Relaxed structures from a DFT study of Zn on Ga's site at the Ga core of the Lomer edge dislocation in GaP (F-43m)

They can include metastable forms and reference structures, such as a clean host or a free molecule. Learned potentials proposed many of the starting structures, and made any amorphous part.

The defect in the dipole's cell (Ga279P280Zn, charge -1), relaxed in r2SCAN:
560
Lattice="19.1433 -19.3605 -1.9294 19.1434 19.3605 1.9258 0 0 15.4207" pbc="T T T"
Ga 19.179 -17.3 -0.002
P 17.37 -15.869 -0.002
P 21.194 -15.922 -0.001
Ga 19.657 -11.772 -0.001
Ga 23.495 -11.806 0.001
Ga 15.909 -11.67 -0.001
Ga 12.146 -11.506 -0.001
P 25.488 -10.451 -0.006
P 21.592 -10.388 -0.003
P 10.207 -10.255 -0.001
P 14.078 -10.261 -0.001
P 17.82 -10.337 -0.002
Ga 8.295 -6.413 -0.001
Ga 12.12 -6.413 -0.001
Ga 15.87 -6.308 -0.001
Ga 19.589 -6.22 -0.002
Ga 23.446 -6.208 -0.003
Ga 27.377 -6.132 -0.002
Ga 31.325 -6.132 -0.002
P 10.207 -5.162 -0.001
P 6.46 -5.023 0
P 13.955 -5.023 -0.001
P 17.655 -4.838 -0.001
P 21.465 -4.825 -0.002
P 25.353 -4.771 -0.003
P 33.349 -4.771 -0.003
P 29.351 -4.658 -0.003
Ga 8.996 -1.186 -0.003
Ga 11.419 -1.187 -0.003
Ga 5.332 -0.787 -0.002
Ga 15.082 -0.787 -0.003
Ga 1.478 -0.71 0.001
Ga 18.936 -0.71 -0.001
Ga 22.825 -0.669 -0.002
Ga 35.877 -0.669 -0.003
Ga 26.779 -0.577 -0.003
Ga 31.923 -0.577 -0.003
P 18.794 -18.646 1.926
Ga 21.4 -14.551 1.925
Ga 17.585 -14.508 1.926
P 23.402 -13.206 1.925
P 19.542 -13.141 1.925
P 15.836 -12.996 1.926
Ga 10.207 -8.963 1.927
Ga 14.068 -8.967 1.926
Ga 17.823 -8.996 1.926
Ga 21.597 -8.998 1.925
Ga 25.48 -9.028 1.925
P 8.273 -7.705 1.927
P 12.142 -7.704 1.927
P 15.947 -7.625 1.926
P 19.688 -7.589 1.926
P 23.527 -7.61 1.925
P 27.417 -7.566 1.925
Ga 10.207 -3.88 1.927
Ga 6.579 -3.711 1.927
Ga 13.836 -3.712 1.926
Ga 17.457 -3.477 1.926
Ga 21.278 -3.449 1.926
Ga 25.219 -3.374 1.925
Ga 33.483 -3.374 1.925
Ga 29.351 -3.228 1.925
P 8.454 -2.427 1.926
P 11.961 -2.428 1.927
P 4.923 -2.123 1.929
P 15.492 -2.122 1.928
P 19.279 -2.061 1.926
P 23.14 -2.032 1.926
P 35.562 -2.032 1.924
P 27.15 -1.929 1.925
P 31.552 -1.929 1.925
Ga 7.916 1.839 1.919
Ga 12.499 1.839 1.918
Ga 3.91 2.021 1.929
Ga 16.505 2.021 1.927
Ga 20.379 2.061 1.926
Ga 24.17 2.118 1.925
Ga 34.532 2.119 1.924
Ga 27.7 2.573 1.925
Ga 31.002 2.573 1.925
P 10.207 2.968 1.93
P 6.013 3.327 1.934
P 14.401 3.326 1.933
P 18.365 3.439 1.927
P 22.189 3.491 1.926
P 25.756 3.769 1.925
P 32.945 3.769 1.924
P 29.351 4.119 1.925
Ga 16.063 7.554 1.929
Ga 19.901 7.588 1.926
Ga 23.649 7.69 1.925
Ga 27.412 7.854 1.925
P 10.207 8.873 1.93
P 14.07 8.909 1.923
P 17.966 8.971 1.926
P 21.738 9.023 1.925
P 25.481 9.099 1.925
Ga 19.969 13.141 1.926
Ga 23.688 13.052 1.925
Ga 16.113 13.152 1.926
P 18.093 14.536 1.926
P 21.903 14.522 1.927
Ga 8.257 7.402 1.953
Ga 12.158 7.402 1.953
Ga 23.495 -11.806 3.849
Ga 19.179 -17.3 3.853
P 17.37 -15.869 3.853
P 21.194 -15.922 3.852
Ga 19.657 -11.772 3.853
Ga 15.909 -11.67 3.854
Ga 12.146 -11.506 3.854
P 25.488 -10.451 3.856
P 21.592 -10.388 3.853
P 10.207 -10.255 3.854
P 14.077 -10.261 3.854
P 17.82 -10.337 3.854
Ga 8.295 -6.412 3.854
Ga 12.12 -6.412 3.854
Ga 15.87 -6.308 3.854
Ga 19.588 -6.219 3.853
Ga 23.445 -6.208 3.853
Ga 27.377 -6.132 3.852
Ga 31.325 -6.132 3.851
P 10.207 -5.16 3.854
P 6.46 -5.022 3.854
P 13.954 -5.022 3.854
P 17.655 -4.837 3.853
P 21.465 -4.824 3.853
P 25.353 -4.771 3.853
P 33.349 -4.771 3.852
P 29.351 -4.659 3.852
Ga 8.997 -1.184 3.854
Ga 11.418 -1.184 3.854
Ga 5.345 -0.777 3.855
Ga 15.07 -0.777 3.853
Ga 1.482 -0.708 3.855
Ga 18.933 -0.708 3.853
Ga 22.823 -0.668 3.853
Ga 35.878 -0.668 3.852
Ga 26.778 -0.577 3.853
Ga 31.924 -0.577 3.852
P 7.438 0.528 3.854
P 12.976 0.528 3.854
P 3.53 0.671 3.855
P 16.884 0.671 3.853
P 20.764 0.714 3.853
P 24.653 0.785 3.853
P 34.049 0.785 3.852
P 28.23 1.292 3.852
P 30.472 1.292 3.852
Zn 10.208 4.441 3.854
Ga 6.176 4.737 3.855
Ga 14.239 4.737 3.854
Ga 18.159 4.81 3.854
Ga 21.974 4.852 3.853
Ga 25.659 5.092 3.853
Ga 33.043 5.092 3.852
Ga 29.351 5.366 3.852
P 8.25 5.97 3.854
P 12.165 5.97 3.854
P 16.156 6.155 3.854
P 20.017 6.219 3.853
P 23.722 6.364 3.853
P 27.418 6.571 3.853
P 31.284 6.571 3.852
Ga 10.208 10.314 3.854
Ga 14.078 10.332 3.854
Ga 17.962 10.361 3.854
Ga 21.735 10.364 3.853
Ga 25.49 10.393 3.853
P 16.031 11.75 3.854
P 23.612 11.736 3.853
P 12.141 11.794 3.854
P 19.87 11.771 3.854
Ga 18.28 15.911 3.854
Ga 22.101 15.883 3.854
P 20.279 17.3 3.854
P 18.792 -18.647 5.781
Ga 21.403 -14.553 5.779
Ga 17.587 -14.508 5.78
P 23.411 -13.205 5.778
P 19.546 -13.141 5.78
P 15.838 -12.996 5.781
Ga 10.207 -8.963 5.782
Ga 14.068 -8.967 5.781
Ga 17.823 -8.996 5.781
Ga 21.597 -8.998 5.78
Ga 25.48 -9.026 5.779
P 8.273 -7.705 5.782
P 12.142 -7.704 5.781
P 15.947 -7.625 5.781
P 19.688 -7.589 5.781
P 23.527 -7.609 5.782
P 27.417 -7.566 5.78
Ga 10.207 -3.88 5.782
Ga 6.579 -3.712 5.782
Ga 13.836 -3.712 5.782
Ga 17.457 -3.477 5.78
Ga 21.278 -3.449 5.781
Ga 25.219 -3.374 5.78
Ga 33.483 -3.374 5.78
Ga 29.351 -3.228 5.78
P 8.453 -2.427 5.782
P 11.961 -2.428 5.782
P 4.923 -2.123 5.781
P 15.492 -2.122 5.779
P 19.279 -2.061 5.78
P 23.14 -2.032 5.78
P 35.562 -2.032 5.779
P 27.15 -1.929 5.78
P 31.552 -1.929 5.78
Ga 7.916 1.839 5.79
Ga 12.498 1.839 5.789
Ga 3.91 2.021 5.781
Ga 16.505 2.021 5.779
Ga 20.379 2.061 5.781
Ga 24.17 2.118 5.781
Ga 34.532 2.119 5.779
Ga 27.7 2.573 5.78
Ga 31.002 2.573 5.78
P 10.207 2.967 5.779
P 6.014 3.327 5.775
P 14.401 3.327 5.774
P 18.364 3.438 5.78
P 22.189 3.491 5.781
P 25.756 3.769 5.78
P 32.945 3.769 5.78
P 29.351 4.119 5.78
Ga 8.257 7.402 5.756
Ga 12.158 7.402 5.755
Ga 16.063 7.554 5.778
Ga 19.902 7.588 5.78
Ga 23.649 7.69 5.78
Ga 27.412 7.854 5.78
P 10.207 8.873 5.779
P 14.07 8.909 5.785
P 17.966 8.971 5.782
P 21.738 9.023 5.781
P 25.481 9.099 5.78
Ga 19.969 13.141 5.781
Ga 23.689 13.053 5.78
Ga 16.113 13.152 5.782
P 18.093 14.536 5.781
P 21.903 14.523 5.781
Ga 19.175 -17.3 7.708
P 17.368 -15.869 7.708
P 21.188 -15.92 7.707
Ga 19.659 -11.773 7.708
Ga 23.496 -11.809 7.705
Ga 15.91 -11.671 7.709
Ga 12.147 -11.506 7.709
P 25.494 -10.459 7.706
P 21.595 -10.39 7.707
P 10.207 -10.255 7.709
P 14.078 -10.262 7.709
P 17.821 -10.338 7.708
Ga 8.295 -6.413 7.71
Ga 12.12 -6.413 7.709
Ga 15.871 -6.308 7.709
Ga 19.589 -6.22 7.708
Ga 23.446 -6.208 7.709
Ga 27.378 -6.132 7.707
Ga 31.324 -6.132 7.707
P 10.207 -5.162 7.709
P 6.46 -5.023 7.709
P 13.955 -5.023 7.709
P 17.655 -4.838 7.707
P 21.465 -4.825 7.709
P 25.353 -4.771 7.708
P 33.349 -4.772 7.708
P 29.351 -4.658 7.708
Ga 8.996 -1.186 7.711
Ga 11.418 -1.187 7.711
Ga 5.332 -0.787 7.711
Ga 15.082 -0.787 7.71
Ga 1.478 -0.709 7.709
Ga 18.936 -0.709 7.708
Ga 22.825 -0.669 7.708
Ga 35.877 -0.668 7.707
Ga 26.779 -0.577 7.708
Ga 31.923 -0.577 7.707
P 7.423 0.514 7.707
P 12.991 0.514 7.707
P 3.525 0.669 7.707
P 16.889 0.67 7.706
P 20.766 0.714 7.708
P 24.654 0.785 7.708
P 34.048 0.785 7.707
P 28.23 1.293 7.708
P 30.471 1.292 7.707
Ga 10.207 4.416 7.688
Ga 6.162 4.71 7.701
Ga 14.252 4.709 7.7
Ga 18.155 4.807 7.707
Ga 21.972 4.852 7.708
Ga 25.658 5.092 7.708
Ga 33.044 5.092 7.707
Ga 29.351 5.367 7.707
P 8.253 5.964 7.7
P 12.162 5.964 7.7
P 16.147 6.156 7.707
P 20.013 6.219 7.708
P 23.72 6.364 7.708
P 27.418 6.571 7.708
P 31.284 6.571 7.707
Ga 10.208 10.314 7.701
Ga 14.078 10.335 7.708
Ga 17.961 10.361 7.709
Ga 21.735 10.364 7.708
Ga 25.49 10.393 7.708
P 23.611 11.736 7.708
P 12.141 11.794 7.709
P 16.032 11.751 7.711
P 19.87 11.771 7.709
Ga 18.28 15.911 7.709
Ga 22.1 15.883 7.708
P 20.279 17.3 7.708
P 18.791 -18.647 9.636
Ga 21.401 -14.554 9.636
Ga 17.587 -14.508 9.636
P 23.409 -13.203 9.635
P 19.545 -13.14 9.636
P 15.838 -12.996 9.636
Ga 10.207 -8.963 9.637
Ga 14.069 -8.968 9.636
Ga 17.824 -8.997 9.636
Ga 21.599 -9 9.635
Ga 25.485 -9.032 9.635
P 8.272 -7.705 9.637
P 12.142 -7.705 9.636
P 15.948 -7.626 9.636
P 19.69 -7.591 9.635
P 23.53 -7.613 9.635
P 27.418 -7.567 9.635
Ga 10.207 -3.883 9.637
Ga 6.578 -3.714 9.637
Ga 13.837 -3.714 9.637
Ga 17.461 -3.481 9.636
Ga 21.279 -3.449 9.635
Ga 25.22 -3.373 9.635
Ga 33.482 -3.374 9.635
Ga 29.351 -3.227 9.635
P 8.453 -2.43 9.637
P 11.962 -2.431 9.637
P 4.919 -2.128 9.637
P 15.496 -2.128 9.636
P 19.28 -2.062 9.635
P 23.141 -2.032 9.636
P 35.561 -2.032 9.634
P 27.15 -1.928 9.635
P 31.552 -1.929 9.635
Ga 7.865 1.827 9.635
Ga 12.549 1.827 9.635
Ga 3.894 2.014 9.636
Ga 16.521 2.014 9.635
Ga 20.383 2.06 9.636
Ga 24.171 2.118 9.636
Ga 34.531 2.119 9.634
Ga 27.7 2.574 9.635
Ga 31.001 2.573 9.635
P 10.207 2.982 9.642
P 5.994 3.329 9.635
P 14.42 3.329 9.634
P 18.37 3.44 9.636
P 22.19 3.491 9.636
P 25.757 3.77 9.635
P 32.945 3.77 9.635
P 29.351 4.12 9.635
Ga 8.27 7.403 9.628
Ga 12.144 7.403 9.628
Ga 16.062 7.551 9.634
Ga 19.9 7.587 9.635
Ga 23.648 7.69 9.635
Ga 27.412 7.854 9.635
P 10.207 8.877 9.634
P 14.064 8.901 9.635
P 17.963 8.97 9.636
P 21.737 9.023 9.635
P 25.48 9.099 9.635
Ga 19.969 13.14 9.636
Ga 23.688 13.052 9.635
Ga 16.113 13.152 9.638
P 18.093 14.536 9.637
P 21.903 14.522 9.635
Ga 19.175 -17.3 11.564
P 17.368 -15.869 11.564
P 21.188 -15.92 11.564
Ga 19.659 -11.773 11.564
Ga 23.496 -11.809 11.566
Ga 15.91 -11.671 11.564
Ga 12.147 -11.506 11.564
P 25.494 -10.459 11.564
P 21.595 -10.389 11.563
P 10.207 -10.255 11.565
P 14.078 -10.262 11.564
P 17.822 -10.338 11.564
Ga 8.294 -6.415 11.565
Ga 12.12 -6.414 11.564
Ga 15.871 -6.309 11.564
Ga 19.59 -6.221 11.563
Ga 23.446 -6.208 11.562
Ga 27.378 -6.132 11.564
Ga 31.324 -6.132 11.563
P 10.207 -5.164 11.564
P 6.46 -5.024 11.565
P 13.955 -5.025 11.564
P 17.657 -4.84 11.563
P 21.466 -4.825 11.562
P 25.354 -4.771 11.562
P 33.348 -4.772 11.562
P 29.351 -4.658 11.562
Ga 8.996 -1.19 11.564
Ga 11.418 -1.19 11.565
Ga 5.328 -0.79 11.565
Ga 15.086 -0.79 11.564
Ga 1.476 -0.712 11.565
Ga 18.939 -0.712 11.564
Ga 22.826 -0.669 11.563
Ga 35.876 -0.669 11.562
Ga 26.779 -0.577 11.563
Ga 31.923 -0.577 11.563
P 7.425 0.513 11.565
P 12.989 0.513 11.564
P 3.523 0.667 11.566
P 16.892 0.668 11.564
P 20.767 0.714 11.563
P 24.654 0.785 11.564
P 34.048 0.785 11.562
P 28.23 1.293 11.563
P 30.471 1.293 11.563
Ga 10.207 4.441 11.565
Ga 6.156 4.709 11.565
Ga 14.258 4.709 11.564
Ga 18.157 4.807 11.564
Ga 21.972 4.852 11.564
Ga 25.658 5.092 11.563
Ga 33.044 5.092 11.562
Ga 29.351 5.367 11.563
P 8.249 5.967 11.565
P 12.165 5.967 11.565
P 16.149 6.157 11.564
P 20.013 6.22 11.564
P 23.72 6.365 11.563
P 27.418 6.571 11.563
P 31.284 6.571 11.562
Ga 10.207 10.316 11.565
Ga 14.074 10.329 11.564
Ga 17.96 10.36 11.564
Ga 21.734 10.364 11.563
Ga 25.489 10.393 11.563
P 16.028 11.747 11.564
P 23.61 11.735 11.563
P 12.14 11.793 11.564
P 19.868 11.77 11.563
Ga 18.279 15.911 11.564
Ga 22.097 15.879 11.564
P 20.278 17.299 11.563
P 18.792 -18.647 13.492
Ga 21.403 -14.553 13.493
Ga 17.587 -14.508 13.492
P 23.411 -13.204 13.493
P 19.546 -13.141 13.491
P 15.838 -12.996 13.492
Ga 10.207 -8.963 13.492
Ga 14.069 -8.967 13.492
Ga 17.823 -8.997 13.492
Ga 21.597 -8.999 13.491
Ga 25.48 -9.026 13.492
P 8.273 -7.705 13.493
P 12.142 -7.705 13.492
P 15.947 -7.625 13.492
P 19.689 -7.59 13.491
P 23.527 -7.61 13.489
P 27.417 -7.566 13.491
Ga 10.207 -3.883 13.492
Ga 6.578 -3.715 13.492
Ga 13.837 -3.715 13.492
Ga 17.461 -3.481 13.491
Ga 21.28 -3.45 13.491
Ga 25.22 -3.374 13.49
Ga 33.483 -3.374 13.49
Ga 29.351 -3.228 13.491
P 8.453 -2.431 13.492
P 11.962 -2.431 13.492
P 4.919 -2.128 13.493
P 15.496 -2.128 13.491
P 19.281 -2.062 13.492
P 23.141 -2.032 13.491
P 35.561 -2.032 13.49
P 27.15 -1.929 13.49
P 31.552 -1.929 13.49
Ga 7.866 1.827 13.494
Ga 12.549 1.827 13.494
Ga 3.894 2.014 13.494
Ga 16.521 2.014 13.493
Ga 20.383 2.06 13.491
Ga 24.171 2.118 13.491
Ga 34.531 2.119 13.49
Ga 27.7 2.574 13.49
Ga 31.001 2.573 13.49
P 10.207 2.982 13.487
P 5.994 3.329 13.495
P 14.42 3.329 13.494
P 18.37 3.44 13.492
P 22.19 3.491 13.491
P 25.757 3.77 13.491
P 32.945 3.77 13.49
P 29.351 4.12 13.49
Ga 8.27 7.403 13.501
Ga 12.144 7.403 13.501
Ga 16.062 7.551 13.494
Ga 19.9 7.587 13.492
Ga 23.648 7.69 13.491
Ga 27.412 7.854 13.491
P 10.207 8.877 13.495
P 14.064 8.901 13.494
P 17.964 8.97 13.492
P 21.737 9.023 13.491
P 25.48 9.099 13.491
Ga 19.967 13.139 13.491
Ga 23.687 13.051 13.491
Ga 16.113 13.152 13.491
P 18.093 14.536 13.491
P 21.901 14.52 13.491
P 7.423 0.513 15.422
P 12.991 0.513 15.421
P 3.525 0.669 15.423
P 16.889 0.669 15.421
P 20.766 0.714 15.419
P 24.654 0.785 15.419
P 34.048 0.785 15.417
P 28.23 1.292 15.418
P 30.471 1.292 15.418
Ga 10.207 4.417 15.44
Ga 6.162 4.71 15.429
Ga 14.252 4.709 15.428
Ga 18.155 4.807 15.421
Ga 21.972 4.852 15.419
Ga 25.658 5.092 15.418
Ga 33.044 5.092 15.418
Ga 29.351 5.367 15.418
P 8.253 5.965 15.429
P 12.162 5.964 15.429
P 16.147 6.156 15.422
P 20.013 6.219 15.42
P 23.72 6.364 15.418
P 27.418 6.571 15.418
P 31.284 6.571 15.418
Ga 10.208 10.314 15.428
Ga 14.078 10.334 15.421
Ga 17.961 10.361 15.42
Ga 21.735 10.364 15.419
Ga 25.49 10.393 15.419
P 23.611 11.735 15.419
P 12.141 11.794 15.42
P 16.031 11.751 15.418
P 19.869 11.77 15.419
Ga 18.279 15.911 15.419
Ga 22.097 15.879 15.419
P 20.277 17.298 15.419
